Simulation summary

| crystal | symmetry | observed | functional | theoretical density from the RPA equilibrium volume [g/cm^3] |
|---|---|---|---|---|
| Mg₂(BO₃)(OH) | P2₁ | - | derived from the RPA on the volume (on r²SCAN's orbitals) | 2.03 |
| ScSi | Cmcm | ScSi (CrB type, Cmcm): density = 3.36 g/cm³ | derived from the RPA on the volume (on r²SCAN's orbitals) | 3.21 |